Crystal  System  Functional  Remark  Result
reaction Al(CH3CH(CH2)CH3)2(Cp)* → Al(CH3CH(CH2)CH3)(Cp)* + CH3CH(CH2)CH3* on Al/Cu-terminated η2-CuAl(001) (axes b < c < a)  -  rev-vdW-DF2  this method puts whole depositions too far uphill; an adsorbate's ring lies on the surface, and has nearly left its metal  reaction energy with each species adsorbed separately -0.15 eV
amorphous 3:2:1 indium-gallium-zinc oxide  In atom (with a share of the trapped electrons; neighbours O at 2.15, 2.23, 2.24, 2.26 and 2.61 Å; nearest metal In at 3.12 Å; 4.34 Å from the defect) at interstitial H (charge -1; as a hydroxyl; nearest metals Ga at 2.5 Å, In at 2.6 Å, Zn at 2.6 Å, Zn at 3.0 Å and In at 3.1 Å)  r2SCAN ΔSCF  not checked against measurements; a learned potential made the glass; it may ionize in a larger cell; metals trap two of the electrons, and in HSE06 such forms are almost never as stable as charge +1; includes a lasting rearrangement of the glass; without the cell's charged background, about 0.2 eV higher per unit of positive charge  In 3d core-level binding energy shift relative to the In average in the defect-free film -0.32 eV